According to r²SCAN, Ca4Pu3RuN8 (#166) has a first-neighbor distance r(Ru–N) of 2.30 Å, a first-neighbor distance r(Pu–N) of 2.31 Å and a first-neighbor distance r(Ca–N) of 2.49 Å.

At the r²SCAN level, Fe6BP2 (#189) shows a first-neighbor distance r(Fe–B) of 2.13 Å and a first-neighbor distance r(Fe–P) of 2.28 Å.

At the r2SCAN+rVV10 level, ordered Hg0.2Cd0.8Po (#160) shows a first-neighbor distance r(Cd–Po) of 2.90 Å and a first-neighbor distance r(Hg–Po) of 2.91 Å.

According to r²SCAN, YIrAl5 (#123) has a first-neighbor distance r(Ir–Al) of 2.52 Å, a nearest-neighbour spacing d(Al–Al) of 2.68 Å and a first-neighbor distance r(Y–Al) of 3.01 Å.

At the r2SCAN+U level, Mn3O5 (#2) shows a first-neighbor distance r(Mn–O) of 1.86 Å.

According to r²SCAN, BaPa(PO4)2 (#15) has a first-neighbor distance r(P–O) of 1.54 Å, a first-neighbor distance r(Pa–O) of 2.32 Å and a first-neighbor distance r(Ba–O) of 2.78 Å.

At the r²SCAN level, ScSbO4 (#15) shows a first-neighbor distance r(Sb–O) of 1.92 Å and a first-neighbor distance r(Sc–O) of 2.08 Å.

At the r²SCAN level, SrLa2Ag2 (Cmcm) shows a first-neighbor distance r(La–Ag) of 3.18 Å and a first-neighbor distance r(Sr–Ag) of 3.36 Å.

At the r²SCAN level, CaTe2O5 (Pbcn) shows a first-neighbor distance r(Te–O) of 1.85 Å and a first-neighbor distance r(Ca–O) of 2.31 Å.

At the r²SCAN level, ScTaPd6 (P4/mmm) shows a nearest-neighbour spacing d(Pd–Pd) of 2.75 Å, a first-neighbor distance r(Ta–Pd) of 2.75 Å and a first-neighbor distance r(Sc–Pd) of 2.79 Å.

At the r²SCAN level, Ti2Ta (#191) shows a nearest-neighbour spacing d(Ta–Ta) of 2.73 Å and a nearest-neighbour spacing d(Ti–Ti) of 2.73 Å.

At the r2SCAN+rVV10 level, Rb2NaBAs2 (#12) shows a first-neighbor distance r(B–As) of 1.87 Å, a first-neighbor distance r(Na–As) of 2.96 Å and a first-neighbor distance r(Rb–B) of 3.28 Å.